{"formula": "TiPbGeO₅", "sg": "C2/c", "case": "at 16 GPa", "xc": "DFT-PBEsol", "median energy of the optical transitions [eV]": 6.119}
{"formula": "Zn₂NiO₄", "sg": "Imma", "xc": "DFT-HSE06", "remark": "doubtful", "theoretical smallest direct gap [eV]": 0.936}